Calculated properties

We ran transition-state theory on RPBE with r2SCAN+rVV10's prefactor on Mn/Cu(111) (single adatom, 3% biaxial compression) (remark: not checked against measurements; only a scale, as the barrier is under 3 kT) and found that its rate per path of hopping in the easiest direction (25 °C) is 7e+11 s⁻¹, its rate per path of hopping in the easiest direction (100 °C) is 8.2e+11 s⁻¹, its rate per path of hopping in the easiest direction (250 °C) is 9.8e+11 s⁻¹ and its rate per path of hopping in the easiest direction (400 °C) is 1.1e+12 s⁻¹.
When a single Ga adatom on Pt(100) is calculated with transition-state theory on RPBE with r2SCAN+rVV10's prefactor (remark: the same calculation in r2SCAN+rVV10 missed its lab check on barriers), the rate per path of hopping in the easiest direction (25 °C) is 0.13 s⁻¹, the rate per path of hopping in the easiest direction (100 °C) is 75 s⁻¹, the rate per path of hopping in the easiest direction (250 °C) is 100000 s⁻¹ and the rate per path of hopping in the easiest direction (400 °C) is 5.5e+06 s⁻¹.
We ran transition-state theory on RPBE with PBEsol's prefactor on a single niobium atom on the (111) face of rhodium (remark: the same calculation in r2SCAN+rVV10 missed its lab check on barriers) and found that its rate per path of hopping in the easiest direction (25 °C) is 2.2e+06 s⁻¹, its rate per path of hopping in the easiest direction (100 °C) is 3.7e+07 s⁻¹, its rate per path of hopping in the easiest direction (250 °C) is 9.3e+08 s⁻¹ and its rate per path of hopping in the easiest direction (400 °C) is 5.6e+09 s⁻¹.
We ran transition-state theory on r2SCAN+rVV10 on a single Cr adatom on W(110) (remark: this method missed its lab check on barriers; functionals disagree on its spin) and found that its rate per path of hopping in the easiest direction (25 °C) is 540000 s⁻¹, its rate per path of hopping in the easiest direction (100 °C) is 1.2e+07 s⁻¹, its rate per path of hopping in the easiest direction (250 °C) is 4.1e+08 s⁻¹ and its rate per path of hopping in the easiest direction (400 °C) is 2.9e+09 s⁻¹.